Simulation summary

SrPtIn in Pnma, orthorhombic, geometry optimized at the r²SCAN level, axis convention b < a < c by r2SCAN+SOC + Boltzmann transport with a constant mean free path (remark: not checked against measurements) → orbital MR (B ⊥ I, Bλ = 100 T nm, three-axis average) 2.4 %, orbital MR (B ⊥ I, Bλ = 1000 T nm, three-axis average) 67 %, longitudinal orbital magnetoresistance Δρ/ρ at Bℓ = 100 T nm, averaged over three axes 0.87 %, longitudinal orbital magnetoresistance Δρ/ρ at Bℓ = 1000 T nm, averaged over three axes 20 %
a free-standing (011) film of 8 cation layers cut from polar orthorhombic (Pca21) ZrO2, polar axis c, with 1 H2O taken up on each face per 38 Å² cell by LDA on r2SCAN+rVV10 geometries (remark: the same calculation in r2SCAN+rVV10 missed its lab check; includes the effect of the field from its faces' net charge; it may have no barrier to the lower form; rough, as the bare film leaves this phase; only metastable) → average adsorption energy E_ads per H2O molecule, referenced to the clean slab (negative if favourable) -1.205 eV
SiI2(ads) on PtSi(011) (b < a < c setting) with outermost Si layer by optB88-vdW//rev-vdW-DF2 (remark: the same calculation in rev-vdW-DF2 missed its lab check) → adsorption energy ΔE_ads (exothermic negative) -2.32 eV, formation energy referenced to gas-phase HI, SiH4 and H2 -2.44 eV
[Al(C4H3O6)(H2O)3](aq), octahedral, singlet, ligand bound by 1 alcohol O and 2 carboxyl O, protonated at alcohol O; ligand, in any protonation state: L-tartrate by B3LYP-D4/C-PCM with 12 explicit outer waters → mean bond length from Al to the ligand's alcohol O 1.844 Å, average Al–O(carboxyl) bond length 1.929 angstrom, average Al–Ow bond distance 1.908 angstrom, number of hydrogen bonds donated to outer-sphere water molecules 6, number of H-bonds accepted by the solute from the outer waters 3
reaction of HCl with Ga(OH)2(H2O)–PH2 (model compound for GaP) that cleaves the Ga–P linkage in aqueous solution, 1 M pre-complexed etchant, +3 explicit H2O, new metal-ligand bond forms first by ωB97M-V/SMD//B3LYP-D4 (remark: this method missed its lab check; the metal has fewer neighbors than in many solids, so may react far more easily than its film; the metal may hold too few waters; ωB97M-V's barriers on metals are below measured ones) → ΔG‡ at 25 °C (maximum rise in G from the reactants or any prior minimum) 73.6 kJ/mol, log10 k (Eyring, per bond, k in s⁻¹, 25 °C, 1 M preassociated etchant) -0.1
the third transition state in the aqueous cleavage of the Ge-Ge bond of GeH(OH)2-GeH3 (a cluster model of germanium) by F⁻, 3 further explicit waters, etchant at 1 mol/L, associative path; at this point: Ge-O forms by B3LYP-D4/C-PCM → Ge–Ge distance to the leaving group 4.460 angstrom, imaginary frequency (absolute value) 82 1/cm, germanium–oxygen separation along the forming bond 3.013 angstrom, angle of the bond being formed to the leaving-group bond 53 °
a-SiO2 (4.1 OH/nm²), full inhibitor layer of butanoic acid (bound by nPrCOOH + OH* → C4H7O2* + H2O), grafting density 3.4 molecules/nm², 1.45 nm² simulation cell by ωB97M-V//r2SCAN+rVV10 (remark: r2SCAN+rVV10 missed its lab check on layers' densities and losses; one patch of a glass that a learned potential made; the slab has a lower form) → average reaction energy per molecule -0.09 eV, energy change on re-adsorption of the most loosely bound inhibitor molecule -0.08 eV
amorphous In-Ga-Zn oxide (In:Ga:Zn = 1:1:4), O atom (neighbours Ga at 1.83 Å (which has 3 O), Zn at 1.99 Å (5 O), Zn at 2.07 Å (4 O), Zn at 2.14 Å (5 O); 2.78 Å from the defect) at interstitial H (charge -1; as H on metal; nearest metals Ga at 1.6 Å, Zn at 2.6 Å, Zn at 2.9 Å, Zn at 3.0 Å and Zn at 3.0 Å) by LAK on r2SCAN geometries (remark: such values missed their lab check; a learned potential made the glass; usually not the lowest form at this charge) → NQCC C_Q for ¹⁷O -3.64 MHz, electric field gradient asymmetry parameter 0.60
AlMe2Cl adsorbed on amorphous InGaZnO4 with 6.9 OH per nm², adsorbed without dissociation, 0.86/nm² by r2SCAN+rVV10 (remark: one small patch, and a learned potential made the glass; the surface is metastable, as it has a lower form; a bond of the surface opens) → shortest Cl(adsorbate)-Zn(surface) bond length 2.42 angstrom, shortest Al(adsorbate)-O(surface) bond length 1.82 angstrom, shortest O-H···Cl hydrogen bond length, from surface H to acceptor Cl 2.38 angstrom, largest Δd(Al-Cl) on adsorption 0.187 angstrom, largest Δd(Al-C) on adsorption 0.030 angstrom
amorphous SiO2 on rutile SnO2(101), O atom (bonded to 2 Si at 1.60 to 1.61 Å with an angle of 138°; 6.4 Å into the amorphous SiO2 from the interface) in a stack by r2SCAN ΔSCF on HSE06 geometries (remark: atoms' shifts narrowly missed their lab check; one small model of the interface; includes this model's interface dipole) → core-level O 1s binding-energy shift (relative to the mean line inside the rutile SnO2) 1.04 eV
amorphous Si2N2O, reaction Si-N + NH3 → Si-NH2 + H-N of one molecule with one Si-N bond, at one 1.69 Å bond picked as typical, with the attacked Si bonded to 1 O and 3 N, and the leaving N to 3 Si at angles of 90° and 156° to the bond by transition-state theory on r2SCAN+rVV10 (remark: not checked against measurements; a learned potential made the glass; rough, as the saddle's unstable mode wasn't resolved; the attacked bond doesn't fully break; a higher saddle may lie on the way; no tunnelling or back reaction) → decadic logarithm of the kinetic prefactor in s⁻¹ with the zero-point vibrational term at 900 °C 13.2
gaseous Si(NEt2), name: (diethylamido)silicon by ωB97M-V//ωB97X-D3(BJ) → ground-state 2S + 1 value 2
gaseous TaF2(OH), name: difluoro(hydroxo)tantalum by ωB97M-V without VV10//ωB97X-D3(BJ) (remark: not checked against measurements) → rotationally averaged electronic polarisability in the static limit 8.19 Å³
γ-TiCu in P4/nmm, tetragonal, structure optimized with r2SCAN by hybrid DFT (HSE06) → vF (Fermi-surface average) 5.35 ×10⁵ m/s
c-In2O3, In-site vacancy, charge +1, spin 1, on the In site with 6 O at a mean 2.19 Å, about C1 symmetry, nucleus: In with 6 O at 2.13 to 2.20 Å, 2.17 Å from the atom with the most spin by DD-PBE0 on HSE06 geometries (remark: a lower, rearranged state exists; the state is in doubt) → NQCC of ¹¹⁵In -117 MHz, integrated spin magnetization in the atom's Voronoi volume -0.004 electrons
amorphous mixed oxide of indium, gallium and zinc in the atomic proportions 5:1:6, Ga atom (neighbours O at 1.81, 1.82 and 1.84 Å; H at 1.65 Å; nearest metal In at 3.10 Å; 1.65 Å from the defect) at an O vacancy holding one H (charge +1; as H on metal; the missing O was bonded to 1 In, 1 Ga and 1 Zn; nearest metals Ga at 1.8 Å, In at 2.0 Å, Zn at 2.8 Å, In at 3.4 Å and Zn at 3.7 Å) by DFT (r2SCAN) (remark: not checked against measurements; a learned potential made the glass; without the cell's charged background, about 0.2 eV higher per unit of positive charge; with the core hole its sign may differ) → initial-state ΔBE(Ga 1s) vs. the Ga mean in the defect-free film 0.65 eV, defect-induced initial-state shift in the Ga 1s binding energy of the same atom 0.83 eV